Computed values

Crystal	Space group	Functional	Remark	Result
ZnTe	P6422	r2SCAN+rVV10	-	mean Bader atomic volume of zinc 16.1 Å³; mean Bader atomic volume of tellurium 34.9 Å³
ZrV2Pd4As4	Pm	r²SCAN	-	largest sphere-integrated spin magnetic moment 2.02 Bohr magnetons
ZrCo2Pt	P4/mmm	r²SCAN	-	local magnetic moment on Zr -0.31 Bohr magnetons; local magnetic moment on Co 1.32 Bohr magnetons; local magnetic moment on Pt -0.04 Bohr magnetons
AuCu4La	F-43m	r²SCAN	-	free-carrier plasma frequency 3.63 eV; vF,rms 4.40 ×10⁵ m/s; λ × ρ0 18.1 ×10⁻¹⁶ Ω m²
Zn10Cu2Ca	Fmmm	r²SCAN	-	mean Bader atomic volume of calcium 13.3 Å³; mean Bader atomic volume of copper 13.8 Å³; mean Bader atomic volume of zinc 15.2 Å³
AgS2O6Cl2	P-1	HSE	-	maximum absolute site-projected moment within Ag spheres 0.58 Bohr magnetons
GdFe(CN)6·4H2O	Cmcm	r2SCAN+rVV10	-	number of 5d electrons per gadolinium atom in filled states 1.3; occupied Gd 5d band center relative to the valence band maximum -4.08 eV; number of 4f electrons per gadolinium atom in filled states 7.0; occupied Gd 4f band center relative to the valence band maximum -2.90 eV; number of 3d electrons per iron atom in filled states 6.6; occupied Fe 3d band center relative to the valence band maximum -2.32 eV
Rh6ZrSi4	P-6m2	r²SCAN	-	mean Bader atomic volume of zirconium 14.0 Å³; mean Bader atomic volume of rhodium 16.5 Å³; mean Bader atomic volume of silicon 10.4 Å³
ZnCdSrO3	P21/m	r²SCAN	-	average Bader charge of Sr 1.58 e; average Bader charge of Cd 1.23 e; average Bader charge of Zn 1.20 e; average Bader charge of O -1.34 e
PtGeS4	C2/m	r2SCAN+rVV10	-	atomic volume 19.5 Å^3/atom
La3Pt4Sn4	Immm	r²SCAN	-	average interband ε₂ between 800 and 2500 nm 30
PuCdKTe3	Cmcm	HSE	-	theoretical energy gap 1.66 eV
NiSmSb2	P4/nmm	r²SCAN	-	position of the reflectivity dip 560 nm; R_min at the reflectivity dip 41 %
Mo2PuNaO8	I-4	r²SCAN	-	net spin moment 0.42 Bohr magnetons per atom
C16H16HgN2O8S2	P-1	HSE	-	theoretical lowest direct bandgap 3.76 eV; theoretical E_gap with SO coupling 3.69 eV; theoretical min. direct gap (incl. SOC) 3.75 eV
AlZn6Cu2	C2/m	r²SCAN	-	real part of the dielectric constant at a wavelength of 633 nm -15; imaginary permittivity ε″ at 633 nm 27
RuNi4Nb	F-43m	r²SCAN	-	unscreened Drude plasma energy 3.47 eV; lowest bulk plasmon energy 9.52 eV; −ε′/ε″ (633 nm) 0.05; solar absorptance of an opaque sample 34 %; VLT (10 nm film) 13 %; average interband ε₂ between 800 and 2500 nm 69
Nb3V	Cmcm	r²SCAN	-	nearest-neighbour V–V distance 2.77 Å; Nb–V nearest-neighbor distance 2.79 Å
Ru3Nb2Y	P4/mmm	r²SCAN	-	ρ_calc 9.26 g/cm3
V6BC3	P21/m	r²SCAN	-	L* (CIELAB colour) 79; CIELAB a* (+ red, − green) 0.00; CIELAB yellow-blue coordinate b* 3; CIELAB chroma C* 3
MgSn3Se4	R-3m	HSE	-	theoretical energy gap 0.00 eV
TlTiVO6	P42nm	r²SCAN	-	electron effective mass mn* (density of states) 1.4 m0; NC (300 K) 4.2e+19 cm^-3; gap to the next-higher conduction band 0.44 eV; effective mass of holes 2.0 m0; DOS effective mass m*_DOS (holes) 2.0 m0; effective density of states in the valence band at 300 K 6.9e+19 cm^-3
Rh5PtTe8	F-43m	r²SCAN	metallic, and in good metals electrons carry most of the heat	B/G 4.53; P-wave velocity VP 3.93 km s⁻¹; S-wave velocity VS 1.62 km s⁻¹; Debye sound velocity vD 1.84 km s⁻¹; Debye temperature (ΘD) 190 K; minimum lattice thermal conductivity 0.48 W/(m K)
CuSe2O5	Pbcn	r²SCAN	-	average electron effective mass 14.00 m0